DFT results

| Formula | System | Functional | Remark | Result |
|---|---|---|---|---|
| the reaction BC* → B* + C* on Mo(110) | - | optB88-vdW//rev-vdW-DF2 | the same calculation in rev-vdW-DF2 missed its lab check | ETS − EIS, with the adsorbed reactant as initial state 1.29 eV |
| ruthenium segregated at the Cu(111)∥Ti(0001) coincidence interface | one solute atom per 0.66 nm², with Ti strained -0.6% and -0.6% to fit a 4:3 surface-cell match at 30° rotation | RPBE | not checked against measurements; an idealized interface, with no sites tried inside the Ti | solute segregation energy to the lowest-energy site from a substitutional site in bulk Cu (negative if bound) -1.07 eV |
| aqueous cleavage of the Ge-Ge bond of GeH3-GeH3 (a cluster model of germanium) by water | neat H₂O, direct path not via an adduct, 3 added explicit H₂O | PBE0-D3(BJ)/SMD//B3LYP-D4 | this method missed its lab check; rough, as its top isn't a saddle; ωB97M-V's barriers for Ge and SiGe are far above those from measured etch rates | activation free energy at 25 °C (largest rise from the reactants or any earlier minimum) 169.1 kJ mol⁻¹; log10 of the pseudo-first-order Eyring rate constant per bond in s⁻¹ at 25 °C in pure water -16.8 |
| hydroxylated m-ZrO₂(1̄11) with 4.5 bridging OH groups per nm² | reaction O-H* + ZrCp(NMe2)3 → O-Zr(C5H5)(NMe2)2* + HNMe2 (first ligand exchange), lateral cell area of 1.33 nm² | RPBE//r2SCAN+rVV10 | not checked against measurements | reaction energy from separated reactants to separated products 0.09 eV; reaction energy at the most stable site found, from separated reactants to separated products -0.51 eV; reaction energy from separated reactants to adsorbed products, before desorption 0.63 eV; energy required to desorb the gaseous product -0.54 eV |
| Al atom occupying an Ta site in amorphous Ta₇₅Si₂₅ | mean across local environments, one per site | r2SCAN | not checked against measurements; a learned potential made the glass; sites were chosen for an easy hop of the host's atom | impurity–vacancy binding energy with a neighboring V_Ta (positive values mean attraction) 0.06 eV; energy barrier for hopping into an adjacent Ta vacancy 0.39 eV; vacancy-assisted diffusion activation energy measured from the Ta self-diffusion value (difference of migration barriers, less the binding to the vacancy) -0.17 eV |
| interstitial H in a stack of orthorhombic Hf0.5Zr0.5O2 between TiN(111) electrodes | 8.0 Å from the electrode's outer plane at interface 1, in the orthorhombic Hf0.5Zr0.5O2, 6.3×10¹³ per cm² | LAK | one site in one model | Bader electrons gained by the electrode from the defect 0.11; Bader effective charge of the H atom (negative = electrons gained) -0.59 e |
| amorphous Si₃N₄ terminated with 4.3 F atoms and 4.3 NH groups per nm² | etch step (*N)2SiF2 + HF(g) + NH3(g) → (*N)SiF3 + *NH + NH3(g) (HF breaking the Si-N back bond, with NH3 as the proton's relay; once the site has reacted with 1 HF), cleavage of the 1.72 Å bond of the Si initially coordinated by F at 1.58 and 1.58 Å and N at 1.72 and 1.74 Å, cell area 1.16 nm² | transition-state theory on RPBE//r2SCAN+rVV10 | r2SCAN+rVV10 missed its lab check on barriers; a higher saddle may lie on the way; a lower adsorbed state, with the proton already passed, may exist; its edge-sharing tetrahedra may be unusually reactive; one patch of a glass that a learned potential made; one site of one small amorphous model; the surface is metastable, as it has a lower form | log10 k (k in s⁻¹, reaction from the adsorbed state, 25 °C) -3.4; log10 k (k in s⁻¹, reaction from the adsorbed state, 250 °C) 3.2; log10 k (k in s⁻¹, reaction from the adsorbed state, 600 °C) 6.8 |
| gas-phase reaction ZnH(NHtBu) → ZnH + NHtBu | - | PBE0-D3(BJ) | - | d_reactant(Zn-N), leaving ligand 1.801 Å; summed Wiberg-Mayer bond order to the departing ligand 0.47; relaxed force constant of the dissociating bond 351 N/m; Bader fragment charge of the leaving ligand before dissociation -0.54 e; vertical bond dissociation energy, electronic energy only 334 kJ mol⁻¹ |
| bare W(110) | (cyclopentadienyl)tris(dimethylamido)hafnium adsorbed on a full inhibitor layer of benzaldehyde (bound by benzaldehyde → C7H5O* + ½ H2; 2.0 per nm²), 1.48 nm² cell | transition-state theory on rev-vdW-DF2//r2SCAN+rVV10 | not checked against measurements; with estimated vibrations | Arrhenius desorption activation energy of the intact molecule at 250 °C 0.69 eV; log10 of the first-order rate constant for molecular desorption in s⁻¹ at 150 °C 10.9; log10 of the first-order rate constant for molecular desorption in s⁻¹ at 250 °C 12.5 |
| amorphous In-Ga-Zn oxide (In:Ga:Zn = 2:1:1) | Zn atom (bonded to 5 O; to 4 O without the defect; 3.73 Å from the defect) at interstitial H (charge -1; as a hydroxyl; nearest metals Ga at 2.5 Å, Ga at 2.6 Å, In at 2.7 Å, In at 2.7 Å and In at 2.8 Å) | HSE06 on r2SCAN geometries | such values missed their lab check; a learned potential made the glass; metals trap two of the electrons, and in HSE06 such forms are almost never as stable as charge +1; includes a lasting rearrangement of the glass | ⁶⁷Zn C_Q 18.5 MHz |
| 4H-silicon carbide | manganese replacing silicon, 4H polytype, quasi-cubic Si site, q = -2, spin moment 5 μB, defect density 1e20 cm⁻³, without phonon-carrier scattering, isotropic average | HSE06 (partly with r2SCAN force constants) + T-matrix and Boltzmann transport | the same calculation in r2SCAN missed its lab check on dopants that give free carriers; leaves out scattering by the defect's spin or reorientation | κ_lat at 300 K with the defects modeled as pure mass disorder 311 W m-1 K-1 |
| LaF₃(0001) slab | ligand transfer F* + Hhfac → hfac* + HF, which hands hfac to a top La atom (originally bonded to 9 F), A = 1.33 nm² per surface cell | r2SCAN+rVV10 | the saddle may be that of another motion | O-La separation at the saddle point (bond formed in the reaction) 2.52 Å; H-F separation at the saddle point (bond formed in the reaction) 0.94 Å; H-O separation at the saddle point (bond broken in the reaction) 2.34 Å; F–La distance at the saddle point, shorter of two bonds broken by the reaction 2.57 Å; F–La distance at the saddle point, longer of two bonds broken by the reaction 4.97 Å; lower bound on the imaginary frequency of the transition state 127 1/cm |